Ba3 O9 Sc4 in R-3 | DFT-r2SCAN | mass density: 5.30 g/cm^3 | signed distance to the hull of all other phases (positive above): -15 meV/atom | cohesive energy of the solid: 6.51 eV/atom
hemimorphite (Zn4Si2O7(OH)2·H2O) | DFT-r2SCAN | mass density: 3.48 g/cm^3 | signed distance to the hull of all other phases (positive above): 14 meV/atom | cohesive energy of the solid: 4.53 eV/atom; vs measured: density 3.45 g/cm³ (hemimorphite, specific gravity)
La2 O7 Ti2 in Fd-3m | DFT (LDA) | mass density: 5.94 g/cm^3; vs measured: La2 O7 Ti2 (P21): density 5.6 g/cm³
F3 In1 Sn1 in P-1 | optB86b-vdW | mass density: 4.86 g/cm^3 | signed distance to the hull of all other phases (positive above): 27 meV/atom
HfTe3 in P21/m | rev-vdW-DF2 | mass density: 8.08 g/cm^3 | signed distance to the hull of all other phases (positive above): -7 meV/atom | electronic DOS g(EF): 0.34 per eV per atom
I2 O6 Rb1 Tl1 in R3m | DFT-r2SCAN | mass density: 5.71 g/cm^3 | signed distance to the hull of all other phases (positive above): 0 meV/atom | cohesive energy of the solid: 3.02 eV/atom
Ga2 Ge1 Ni2 in P-3m1 | DFT-r2SCAN | mass density: 7.95 g/cm^3 | signed distance to the hull of all other phases (positive above): 48 meV/atom | cohesive energy of the solid: 4.08 eV/atom | electronic DOS g(EF): 0.25 per eV per atom
La2 S5 Zr1 in Pnma | DFT-r2SCAN | mass density: 4.95 g/cm^3 | signed distance to the hull of all other phases (positive above): -52 meV/atom | cohesive energy of the solid: 5.84 eV/atom; vs measured: density 5.05 g/cm³
F1 In1 O1 in R-3m | r2SCAN+rVV10 | mass density: 6.43 g/cm^3 | cohesive energy of the solid: 4.35 eV/atom; vs measured: F1 In1 O1 (Fddd): density 6.6 g/cm³
In1 N4 Y3 Zr1 in P4/nmm | DFT-r2SCAN | mass density: 6.22 g/cm^3 | signed distance to the hull of all other phases (positive above): 130 meV/atom | cohesive energy of the solid: 6.03 eV/atom | electronic DOS g(EF): 0.18 per eV per atom
Mg15Os6Sb2H36 in Imm2 | DFT-r2SCAN | mass density: 5.08 g/cm^3 | signed distance to the hull of all other phases (positive above): 1 meV/atom | cohesive energy of the solid: 3.18 eV/atom
Ba1 Bi2 in Cmcm | r2SCAN+rVV10 | mass density: 8.37 g/cm^3 | cohesive energy of the solid: 3.23 eV/atom | electronic DOS g(EF): 0.244 per eV per atom
O3 Pd1 Sr2 in Immm | DFT-r2SCAN | mass density: 6.05 g/cm^3 | signed distance to the hull of all other phases (positive above): -39 meV/atom | cohesive energy of the solid: 4.98 eV/atom; vs measured: density 6.06 g/cm³ (X-ray density, X-ray powder diffraction)
In1 Lu1 Pt1 in P-62m | DFT-r2SCAN | mass density: 12.93 g/cm^3 | signed distance to the hull of all other phases (positive above): -59 meV/atom | cohesive energy of the solid: 5.22 eV/atom | electronic DOS g(EF): 0.67 per eV per atom
CsCaPd4As4 in P4/mmm | DFT-PBE | mass density: 6.45 g/cm^3 | cohesive energy of the solid: 3.51 eV/atom | electronic DOS g(EF): 0.57 per eV per atom
rock salt LuN | DFT-r2SCAN | mass density: 11.81 g/cm^3 | cohesive energy of the solid: 6.63 eV/atom; vs measured: density 11.6 g/cm³ (cubic, 298 K)